formula & symmetry & system & method & result \\
\hline
barium hafnium sulfide BaHfS3 & Pnma, #62 & - & r2SCAN+rVV10 & calculated band gap 1.53 eV \\
calcium nitride Ca3N2 & P-3m1, #164 & - & DFT (r2SCAN) & bulk modulus 69 GPa \\
Ir3Ge2 & P-3m1 & - & DFT (r2SCAN) & density 15.65 g/cm³; cohesive energy 6.00 eV/atom; states at Fermi level 0.22 per eV per atom \\
nickel platinum germanide NiPtGe2 & Pmn21, #31 & (001) slab, spin-restricted & DFT (r2SCAN) & surface energy 1.27 J/m2 \\